- H_O (one H on an O site) in amorphous In-Ga-Zn oxide with In:Ga:Zn = 4:2:3, mean across sites: HSE06 + transition-state theory with r2SCAN prefactors (remark: a learned potential made the glass; not checked against measurements; in r2SCAN it would probably ionise first at some sites) log10 of the lowest-barrier hop's rate per second (charge +1, H moves among the metals, at 100 °C) -10.7, log10 of the lowest-barrier hop's rate per second (charge +1, H moves among the metals, at 250 °C) -3.9, log10 of the lowest-barrier hop's rate per second (charge +1, H moves among the metals, at 400 °C) -0.1
- amorphous SiO2 surface bearing 4.1 OH groups per nm², MoCl5 adsorbed on a full inhibitor layer of HCOOH (bound by HCOOH + OH* → CHO2* + H2O; 4.1 per nm²), less one molecule per cell,, A = 1.45 nm² per cell: transition-state theory on rev-vdW-DF2//r2SCAN+rVV10 (remark: not checked against measurements; one patch of a glass that a learned potential made; the slab has a lower form; with estimated vibrations) Arrhenius activation energy of molecular desorption (400 °C) 0.79 eV, log10 of the rate constant of molecular desorption in s⁻¹ (250 °C) 10.4, log10 of the rate constant of molecular desorption in s⁻¹ (400 °C) 12.1, log10 of the rate constant of molecular desorption in s⁻¹ (550 °C) 13.2
- self-supporting (101)-cut sheet of orthorhombic HfO2 (polar space group Pmn2_1, No. 31) made up of 6 layers of cations, indexed on a 3.4 × 5.1 × 3.8 Å cell, with 1 × (OH⁻ added on the positive face and H⁺ added on the negative face) per 26 Å² cell, faces named by its polarization as cut: HSE06 on r2SCAN+rVV10 geometries (remark: not checked against measurements; the film left that phase as it relaxed, and what it became depends on the search; sensitive to the arrangement of H; the k-mesh can miss a band edge) ionisation energy (polarization's positive face) 7.59 eV, ionisation energy (polarization's negative face) 7.09 eV, electron affinity (polarization's positive face) 2.77 eV, electron affinity (polarization's negative face) 2.27 eV, calculated band gap (counting any surface states) 4.82 eV
- an intermediate of the gas-phase ligand exchange Cu(iPr-amd) + AlH3 → CuH + AlH2(iPr-amd), singlet, with both the old and the new bonds; iPr-amd: N,N'-diisopropylacetamidinate: ωB97X-D3(BJ) Cu-N distance (bond that the reaction breaks) 1.90 Å, Cu-N Mayer bond order (bond that the reaction breaks) 0.57, Al-H distance (bond that the reaction breaks) 1.86 Å, Al-H Mayer bond order (bond that the reaction breaks) 0.34, Cu-H distance (bond that the reaction forms) 1.55 Å, Cu-H Mayer bond order (bond that the reaction forms) 0.59
- cubic zinc monosulfide, complex formed by a vacancy on the sulfur sublattice and interstitial hydrogen (V_S–H_i), most favourable atomic arrangement for each defect charge: HSE06 (remark: the pair may not be bound; not checked against measurements) relaxation volume (charge +3, Fermi level at the valence band top) 38.0 Å³, relaxation volume (charge +3, Fermi level at the conduction band bottom) 68.3 Å³, slope of the formation energy with tensile biaxial strain in the (001) plane (charge +3, Fermi level at the valence band top, minimum over orientations) -154 meV/%, slope of the formation energy with tensile biaxial strain in the (001) plane (charge +3, Fermi level at the valence band top, maximum over orientations) -131 meV/%, slope of the formation energy with tensile strain under uniaxial stress along [110] (charge +3, Fermi level at the valence band top, minimum over orientations) -84 meV/%, slope of the formation energy with tensile strain under uniaxial stress along [110] (charge +3, Fermi level at the valence band top, maximum over orientations) -61 meV/%
- an isolated pair of neutral Ni and Nb atoms, lowest electronic state found, head-on collision, by centre-of-mass energy: scalar-relativistic PBE0 (remark: not checked against measurements) distance of closest approach (at 1000 eV) 0.601 Å, distance of closest approach (at 3000 eV) 0.4213 Å
- one K atom on free-standing monolayer 1T-PtSe2 with two Se vacancies, one in each face and as close as they can be: RPBE on r2SCAN+rVV10 geometries (remark: not checked against measurements) barrier to pass through the sheet from where it lands 2.72 eV
- monoclinic ZrO2 (P21/c), Na on Zr's site, with the pure elements as reservoirs: HSE06 (remark: a hybrid suits this metal reservoir poorly; not checked against measurements) formation energy with Fermi level in mid gap 8.04 eV, most stable charge with Fermi level in mid gap -3 e, formation energy with Fermi level at valence band top (charge +1) 10.35 eV, formation energy with Fermi level at valence band top (charge 0) 11.17 eV, formation energy with Fermi level at valence band top (charge -1) 12.74 eV, formation energy with Fermi level at valence band top (charge -3) 15.94 eV